Calculated properties

monoclinic rhenium beryllium aluminum silicide Re<sub>3</sub>BeAlSi<sub>4</sub> (space group #8)
functional: LDA
TD-DFT optical penetration depth δ<sub>p</sub> at λ = 30.4 nm: 73.8 nm
TD-DFT optical penetration depth δ<sub>p</sub> at λ = 58.4 nm: 11.4 nm
reflectivity at 30.4 nm (TDDFT): 0.34 %
reflectivity at 58.4 nm (TDDFT): 43.9 %

LiAlS2 (space group I-42d)
functional: LDA
TD-DFT optical penetration depth δ<sub>p</sub> at λ = 30.4 nm: 420.9 nm
TD-DFT optical penetration depth δ<sub>p</sub> at λ = 58.4 nm: 26.7 nm
reflectivity at 30.4 nm (TDDFT): 0.15 %
reflectivity at 58.4 nm (TDDFT): 5.8 %
α⁻¹(30.4 nm)/α⁻¹(58.4 nm): 15.8

hexagonal barium vanadium trisulfide
functional: r2SCAN
TD-DFT optical penetration depth δ<sub>p</sub> at λ = 30.4 nm: 89.3 nm
TD-DFT optical penetration depth δ<sub>p</sub> at λ = 58.4 nm: 6.6 nm
reflectivity at 30.4 nm (TDDFT): 0.30 %
reflectivity at 58.4 nm (TDDFT): 23.2 %
α⁻¹(30.4 nm)/α⁻¹(58.4 nm): 13.4

tetragonal Li<sub>2</sub>BeSiS<sub>4</sub> (space group #82)
functional: r2SCAN
TD-DFT optical penetration depth δ<sub>p</sub> at λ = 30.4 nm: 363.9 nm
TD-DFT optical penetration depth δ<sub>p</sub> at λ = 58.4 nm: 20.1 nm
reflectivity at 30.4 nm (TDDFT): 0.21 %
reflectivity at 58.4 nm (TDDFT): 9.8 %
α⁻¹(30.4 nm)/α⁻¹(58.4 nm): 18.1

cubic intermetallic NbTc (space group #221)
functional: LDA
TD-DFT optical penetration depth δ<sub>p</sub> at λ = 30.4 nm: 8.5 nm
TD-DFT optical penetration depth δ<sub>p</sub> at λ = 58.4 nm: 6.5 nm
reflectivity at 30.4 nm (TDDFT): 2.54 %
reflectivity at 58.4 nm (TDDFT): 28.6 %

RbLaS₂ (space group #166)
functional: LDA
TD-DFT optical penetration depth δ<sub>p</sub> at λ = 30.4 nm: 54.3 nm
TD-DFT optical penetration depth δ<sub>p</sub> at λ = 58.4 nm: 9.8 nm
reflectivity at 30.4 nm (TDDFT): 0.56 %
reflectivity at 58.4 nm (TDDFT): 6.2 %
α⁻¹(30.4 nm)/α⁻¹(58.4 nm): 5.5

rhombohedral CeB<sub>2</sub>C (space group #166)
functional: LDA
TD-DFT optical penetration depth δ<sub>p</sub> at λ = 30.4 nm: 26.1 nm
TD-DFT optical penetration depth δ<sub>p</sub> at λ = 58.4 nm: 9.2 nm
reflectivity at 30.4 nm (TDDFT): 1.93 %
reflectivity at 58.4 nm (TDDFT): 8.2 %

monoclinic CrPS<sub>4</sub> (chromium phosphorus tetrasulfide) (space group #12)
functional: LDA
TD-DFT optical penetration depth δ<sub>p</sub> at λ = 30.4 nm: 170.8 nm
TD-DFT optical penetration depth δ<sub>p</sub> at λ = 58.4 nm: 12.7 nm
reflectivity at 30.4 nm (TDDFT): 0.24 %
reflectivity at 58.4 nm (TDDFT): 16.5 %
α⁻¹(30.4 nm)/α⁻¹(58.4 nm): 13.4

LiGdCl4 (space group I41/a)
functional: LDA
TD-DFT optical penetration depth δ<sub>p</sub> at λ = 30.4 nm: 58.0 nm
TD-DFT optical penetration depth δ<sub>p</sub> at λ = 58.4 nm: 10.9 nm
reflectivity at 30.4 nm (TDDFT): 0.52 %
reflectivity at 58.4 nm (TDDFT): 9.0 %
α⁻¹(30.4 nm)/α⁻¹(58.4 nm): 5.3

delta-lithium metaaluminate
functional: LDA
TD-DFT optical penetration depth δ<sub>p</sub> at λ = 30.4 nm: 20.4 nm
TD-DFT optical penetration depth δ<sub>p</sub> at λ = 58.4 nm: 5.0 nm
reflectivity at 30.4 nm (TDDFT): 0.87 %
reflectivity at 58.4 nm (TDDFT): 33.1 %

tetragonal Li<sub>2</sub>SrSiS<sub>4</sub> (space group #121)
functional: r2SCAN
TD-DFT optical penetration depth δ<sub>p</sub> at λ = 30.4 nm: 92.4 nm
TD-DFT optical penetration depth δ<sub>p</sub> at λ = 58.4 nm: 17.4 nm
reflectivity at 30.4 nm (TDDFT): 0.35 %
reflectivity at 58.4 nm (TDDFT): 4.7 %
α⁻¹(30.4 nm)/α⁻¹(58.4 nm): 5.3

hexagonal iridium platinum boride IrPt<sub>2</sub>B<sub>3</sub> (space group #194)
functional: LDA
TD-DFT optical penetration depth δ<sub>p</sub> at λ = 30.4 nm: 12.1 nm
TD-DFT optical penetration depth δ<sub>p</sub> at λ = 58.4 nm: 5.4 nm
reflectivity at 30.4 nm (TDDFT): 2.79 %
reflectivity at 58.4 nm (TDDFT): 25.8 %

cubic RbMgCl<sub>3</sub> (rubidium magnesium trichloride) (space group #221)
functional: LDA
TD-DFT optical penetration depth δ<sub>p</sub> at λ = 30.4 nm: 99.1 nm
TD-DFT optical penetration depth δ<sub>p</sub> at λ = 58.4 nm: 9.8 nm
reflectivity at 30.4 nm (TDDFT): 0.42 %
reflectivity at 58.4 nm (TDDFT): 9.4 %
α⁻¹(30.4 nm)/α⁻¹(58.4 nm): 10.1

monoclinic LiAlCl<sub>4</sub> (lithium aluminium chloride) (space group #7)
functional: LDA
TD-DFT optical penetration depth δ<sub>p</sub> at λ = 30.4 nm: 479.0 nm
TD-DFT optical penetration depth δ<sub>p</sub> at λ = 58.4 nm: 13.8 nm
reflectivity at 30.4 nm (TDDFT): 0.24 %
reflectivity at 58.4 nm (TDDFT): 6.8 %
α⁻¹(30.4 nm)/α⁻¹(58.4 nm): 34.8

Gd2Mo2C2N (space group C2/m)
functional: LDA
TD-DFT optical penetration depth δ<sub>p</sub> at λ = 30.4 nm: 12.5 nm
TD-DFT optical penetration depth δ<sub>p</sub> at λ = 58.4 nm: 10.1 nm
reflectivity at 30.4 nm (TDDFT): 1.57 %
reflectivity at 58.4 nm (TDDFT): 6.6 %

tetragonal cesium lithium sulfide CsLiS (space group #129)
functional: LDA
TD-DFT optical penetration depth δ<sub>p</sub> at λ = 30.4 nm: 154.5 nm
TD-DFT optical penetration depth δ<sub>p</sub> at λ = 58.4 nm: 13.8 nm
reflectivity at 30.4 nm (TDDFT): 0.29 %
reflectivity at 58.4 nm (TDDFT): 7.2 %
α⁻¹(30.4 nm)/α⁻¹(58.4 nm): 11.2

tetragonal lanthanum neptunium sulfide La<sub>4</sub>NpS<sub>5</sub> (space group #87)
functional: LDA
TD-DFT optical penetration depth δ<sub>p</sub> at λ = 30.4 nm: 32.2 nm
TD-DFT optical penetration depth δ<sub>p</sub> at λ = 58.4 nm: 8.9 nm
reflectivity at 30.4 nm (TDDFT): 1.15 %
reflectivity at 58.4 nm (TDDFT): 6.5 %
α⁻¹(30.4 nm)/α⁻¹(58.4 nm): 3.6

rhombohedral NaICl<sub>6</sub> (space group #148)
functional: LDA
TD-DFT optical penetration depth δ<sub>p</sub> at λ = 30.4 nm: 161.4 nm
TD-DFT optical penetration depth δ<sub>p</sub> at λ = 58.4 nm: 12.6 nm
reflectivity at 30.4 nm (TDDFT): 0.23 %
reflectivity at 58.4 nm (TDDFT): 7.2 %
α⁻¹(30.4 nm)/α⁻¹(58.4 nm): 12.9

PtB (space group P63/mmc)
functional: r2SCAN
TD-DFT optical penetration depth δ<sub>p</sub> at λ = 30.4 nm: 10.2 nm
TD-DFT optical penetration depth δ<sub>p</sub> at λ = 58.4 nm: 5.3 nm
reflectivity at 30.4 nm (TDDFT): 3.28 %
reflectivity at 58.4 nm (TDDFT): 25.4 %

trigonal Li<sub>2</sub>SeCl<sub>6</sub> (space group #162)
functional: LDA
TD-DFT optical penetration depth δ<sub>p</sub> at λ = 30.4 nm: 301.9 nm
TD-DFT optical penetration depth δ<sub>p</sub> at λ = 58.4 nm: 10.0 nm
reflectivity at 30.4 nm (TDDFT): 0.34 %
reflectivity at 58.4 nm (TDDFT): 11.3 %
α⁻¹(30.4 nm)/α⁻¹(58.4 nm): 30.0

rhombohedral barium osmium chloride BaOsCl<sub>6</sub> (space group #166)
functional: LDA
TD-DFT optical penetration depth δ<sub>p</sub> at λ = 30.4 nm: 95.5 nm
TD-DFT optical penetration depth δ<sub>p</sub> at λ = 58.4 nm: 7.3 nm
reflectivity at 30.4 nm (TDDFT): 0.53 %
reflectivity at 58.4 nm (TDDFT): 17.8 %
α⁻¹(30.4 nm)/α⁻¹(58.4 nm): 13.0

tetragonal rhodium iridium beryllium boride RhIrBeB<sub>2</sub> (space group #129)
functional: LDA
TD-DFT optical penetration depth δ<sub>p</sub> at λ = 30.4 nm: 18.5 nm
TD-DFT optical penetration depth δ<sub>p</sub> at λ = 58.4 nm: 5.8 nm
reflectivity at 30.4 nm (TDDFT): 1.59 %
reflectivity at 58.4 nm (TDDFT): 29.8 %

tetragonal LiMgSCl (space group #123)
functional: LDA
TD-DFT optical penetration depth δ<sub>p</sub> at λ = 30.4 nm: 493.6 nm
TD-DFT optical penetration depth δ<sub>p</sub> at λ = 58.4 nm: 15.7 nm
reflectivity at 30.4 nm (TDDFT): 0.18 %
reflectivity at 58.4 nm (TDDFT): 7.6 %
α⁻¹(30.4 nm)/α⁻¹(58.4 nm): 31.4

hexagonal lanthanum vanadium germanide LaVGe<sub>3</sub> (space group #194)
functional: r2SCAN
TD-DFT optical penetration depth δ<sub>p</sub> at λ = 30.4 nm: 35.9 nm
TD-DFT optical penetration depth δ<sub>p</sub> at λ = 58.4 nm: 17.3 nm
reflectivity at 30.4 nm (TDDFT): 0.28 %
reflectivity at 58.4 nm (TDDFT): 3.5 %
α⁻¹(30.4 nm)/α⁻¹(58.4 nm): 2.1